Computed values

| Compound | System | Method | Remark | Result |
|---|---|---|---|---|
| a-InGaZnO₄ | Ga atom (neighbours O at 1.81, 1.84 and 1.88 Å; H at 1.59 Å; nearest metal Ga at 2.81 Å; 1.59 Å from the defect) at interstitial H (charge -1; as H on metal; nearest metals Ga at 1.6 Å, Ga at 2.1 Å, Zn at 3.3 Å, In at 3.3 Å and Ga at 3.3 Å) | LAK on r2SCAN geometries | such values missed their lab check; a learned potential made the glass; usually not the lowest form at this charge | C_Q (e²qQ/h) of ⁷¹Ga 17.1 MHz; ηQ 0.27 |
| α-cristobalite SiO₂(101) with a surface Si-H density of 4.9 nm⁻² | reaction HfCl4 → HfCl3* + Cl* (opening one of the surface's Si-O bonds), 1.63 nm² surface unit cell | HSE06-D3(BJ)//r2SCAN+rVV10 | r2SCAN+rVV10 missed its lab check on barriers | Ea from the adsorbed state 1.42 eV; ETS relative to the separated reactants 0.87 eV |